{"compound": "Mg2CdZn2O5", "space_group": "Imm2", "method": "DFT (r2SCAN)", "V/N [Å3/atom]": 12.6}